formula; symmetry; system; method; energy margin of the class assignment at the G0W0 level [eV]; E_inv (G0W0, negative for inverted bands) [eV]
RaZrS3; P63/mmc; start: HSE06; G0W0@HSE06 with spin-orbit coupling; 1.24; 1.24
Bi₂Se₃; R3̄m; start: HSE06; G0W0@HSE06 with spin-orbit coupling; 0.09; -0.09